Simulation summary

bare Si(100), with buckled dimers (p(2×2)), O atom (bonded to C) of intact adsorbed COS, coverage 0.85 per nm²
functional: r2SCAN on r2SCAN+rVV10 geometries
remark: partly dissociated, with a bond stretched by over 18%; less sure, as electrons probably drifted into a level that the hole pulls down
final-state Bader charge of O, including the core-hole charge: -0.69 e
screening electrons gained by the adsorbate with the core hole (Bader count, which overstates charge transfer): 0.47

amorphous indium gallium oxide with an atomic In:Ga ratio of 1:2, In atom (bonded to 5 O; 3.86 Å from the defect) at an O vacancy (charge 0; the missing O was bonded to 1 In and 2 Ga; nearest metals Ga at 1.6 Å, Ga at 1.8 Å, In at 2.2 Å, Ga at 3.2 Å and Ga at 3.5 Å)
functional: HSE06 on r2SCAN geometries
remark: such values missed their lab check, which had only other elements; a learned potential made the glass
quadrupole coupling constant C_Q of ¹¹⁵In: -262 MHz

diniobium nitride (space group No. 162), vacancy-mediated migration of W, Nb-site substitutional–vacancy pair, vacancy also on the Nb site
functional: optB86b-vdW on r2SCAN geometries
remark: not checked against measurements; activation energies built on it missed their lab check
migration barrier within the (001) plane: 3.59 eV
upper bound on the migration barrier for three-dimensional diffusion: 3.66 eV
E_saddle,max (solute hops) − E_min (solute–vacancy pair): 3.59 eV

gas-phase reaction SeH(OEt) → Se + EtOH
functional: PBE0-D3(BJ)
remark: not checked against measurements
enthalpy change of the reaction at 298 K: 99.1 kJ/mol
ΔS of reaction at T = 298 K and p = 1 bar: 118 J/(mol K)

freestanding (111)-oriented film of cubic HfO₂ (P-43m, 5 cation layers thick), in-plane lattice relaxed, with areas as cut, bare, held to its symmetry
functional: r2SCAN on r2SCAN+rVV10 geometries
remark: not checked against measurements
ΔE_bulk of the parent phase relative to the m-phase (P21/c): 176.4 meV per cation

a-InGaZnO₄ (cooling rate 270 K/ps), O atom (bonded to 1 In and 2 Ga; 2.77 Å from the defect) at an O vacancy holding one H (charge -1; as H on metal; the missing O was bonded to 1 In, 1 Ga and 2 Zn; nearest metals Zn at 1.8 Å, In at 2.0 Å, Ga at 2.2 Å, Zn at 2.3 Å and In at 3.4 Å)
functional: r2SCAN
remark: such values missed their lab check; a learned potential made the glass; it may ionize in a larger cell; metals trap two of the electrons, and in HSE06 such forms are almost never as stable as charge +1; includes a lasting rearrangement of the glass
¹⁷O NMR quadrupolar coupling parameter C_Q: 5.61 MHz
electric-field-gradient (EFG) asymmetry η: 0.59

amorphous indium gallium zinc oxide with an atomic ratio of In:Ga:Zn = 1:3:2, Zn atom (bonded to 5 O; 2.36 Å from the defect) at interstitial H (charge -1; as a hydroxyl; nearest metals Zn at 2.4 Å, Zn at 2.5 Å, Zn at 2.8 Å, In at 2.9 Å and Ga at 2.9 Å)
functional: r2SCAN
remark: not checked against measurements; a learned potential made the glass; metals trap two of the electrons, and in HSE06 such forms are almost never as stable as charge +1; without the cell's charged background, about 0.2 eV higher per unit of positive charge; with the core hole its sign may differ
initial-state ΔBE(Zn 1s) vs. the Zn mean in the defect-free film: 0.01 eV
change in the atom's initial-state Zn 1s binding energy on introducing the defect: 0.20 eV

4H-SiC (space group P63mc), interstitial H next to interstitial N, 4H polytype, charge +1, spin 1/2, about Cs symmetry
functional: DD-PBE0 on HSE06 geometries
summed spin population Σρ(C): 0.39 electrons
summed spin population Σρ(H): 0.01 electrons
summed spin population Σρ(N): 0.44 electrons
summed spin population Σρ(Si): 0.16 electrons

TaSi2 (space group P6222), Ta on Si's site paired with one Si vacancy
functional: r2SCAN
remark: not checked against measurements
pressure derivative of the migration enthalpy, ∂H_m/∂p, for jumps within the basal plane: 3.5 Å³
Vineyard attempt frequency in the basal plane: 3.7 THz
modulus of the saddle-point imaginary phonon frequency for migration perpendicular to the c axis: 2.2 THz

SiCl2F adsorbed on Si-terminated HfSi(210) (axes b < c < a)
functional: rev-vdW-DF2
net QTAIM charge on the adsorbate: -0.82 e
ΔΦ upon adsorption (1 adsorbate per 1.07 nm²): 0.54 eV
highest adsorbate normal-mode frequency (harmonic approximation): 816 cm^-1

a-Si₃N₄ with an areal density of 4.3 per nm² for NH₂ and 4.3 per nm² for NH, reaction N-H* + TiCl4 → N-TiCl3* + HCl at a full inhibitor layer of acetic acid (bound by AcOH + NH2* → C2H3O2* + NH3; 4.3 per nm²), 1.16 nm² surface unit cell
functional: r2SCAN+rVV10
remark: one patch of a glass that a learned potential made; the slab has a lower form
reacting H···Cl separation at the transition state: 1.44 angstrom
reacting Ti···N separation at the transition state: 1.96 angstrom
reacting N···H separation at the transition state: 1.47 angstrom
reacting Ti···Cl separation at the transition state: 3.22 angstrom

bare RuAl(110), surface Ru atom (bonded to 6 Al and 4 Ru, and to 2 F of the adsorbate; 0.1 Å above the adsorbate-free surface's top heavy atom) beside reacted hexafluorobutadiene (split into 3 × F (on Al and Ru) and C4F3 (on Al and Ru)), coverage 1.00 per nm²
functional: PBEsol ΔSCF on r2SCAN+rVV10 geometries
remark: its lab check passed, but had no case like this; its calibration, in a metal, may not carry over; other products may be lower
E_B(Ru 3d5/2) (E_F = 0, calibrated to one experimental line): 278.76 eV

aqueous-phase [Ru(C₄H₄O₆)(H₂O)₃], octahedral, singlet, ligand bound by 1 alcohol OH and 2 carboxyl O, protonated at alcohol O and coordinated alcohol O; ligand, in any protonation state: L-tartrate
functional: ωB97M-V/SMD//B3LYP-D4 with no outer waters
E(HOMO): -7.794 eV
lowest unoccupied molecular orbital (LUMO) energy (state may be diffuse): 0.577 eV
implicit solvation energy: -274.2 kJ/mol
magnitude of the dipole moment: 23.54 D

decomposition of adsorbed Al(acac)Cl₂ to adsorbed AlCl₂ and an adsorbed acetylacetonate ligand on the Al/Ni-terminated (110) surface of NiAl, acac: acetylacetonate
functional: optB88-vdW//rev-vdW-DF2
remark: the same calculation in rev-vdW-DF2 missed its lab check
E_a from the adsorbed reactant: 0.72 eV
transition-state energy relative to the gas-phase reactant: -0.40 eV

dangling O bond (O bonded to only one Hf) near the amorphous HfO₂/single-layer WS₂ interface, a-HfO₂ side of interface 1, d = 2.0 Å
functional: HSE06+D3(BJ)
remark: one site in one model; a metastable level; this method missed its lab check
trap energy above the valence band of 1L WS₂, +1/0 transition: 0.47 eV
transition level below conduction band of monolayer WS2 (+1/0): 1.59 eV
thermodynamic transition level ε(+1/0) relative to the valence band maximum of amorphous HfO₂: 1.75 eV
CTL (+1/0) depth below the a-HfO₂ CBM: 3.81 eV
trap energy above the valence band of 1L WS₂, 0/-1 transition: 0.41 eV
transition level below conduction band of monolayer WS2 (0/-1): 1.66 eV

gas-phase reaction SnCl3(NiPr2) → SnCl3(NHiPr) + propene
functional: r2SCAN-D4//PBE0-D3(BJ)
remark: not checked against measurements
single-step barrier height in enthalpy at 298 K: 231.7 kJ/mol